Within HSE, N_O defect near the interface between amorphous Al2O3 and the amorphous InGaZn4O7 beneath it (2.2 Å into the amorphous InGaZn4O7 from interface 1, at a site bonded to 4 Zn) (remark: one site in one model; includes a wider rearrangement of the stack; this method missed its lab check) is found to have a (+5/+4) charge transition level above the VBM of amorphous InGaZn4O7 of 1.15 eV, a trap depth below the conduction band of amorphous InGaZn4O7, +5/+4 transition of 1.32 eV, a (+5/+4) charge transition level above the VBM of amorphous Al2O3 of 0.94 eV, a trap depth below the conduction band of amorphous Al2O3, +5/+4 transition of 4.49 eV, a (+4/0) charge transition level above the VBM of amorphous InGaZn4O7 of 1.44 eV and a trap depth below the conduction band of amorphous InGaZn4O7, +4/0 transition of 1.04 eV.
Within HSE, C_O defect near the interface between amorphous HfO2 and the amorphous InGaZn4O7 beneath it (6.2 Å into the amorphous InGaZn4O7 from interface 1) (remark: one site in one model; one charge is only metastable; the glass itself may hold the carrier; includes a wider rearrangement of the stack; an unsure charge correction; this method missed its lab check) is found to have a (+6/+4) charge transition level above the VBM of amorphous InGaZn4O7 of 2.94 eV.